First-principles data

trigonal W$_{3}$SiN$_{5}$ (P321, No. 150) / DFT (r2SCAN) / cell volume per atom 11 Å³/atom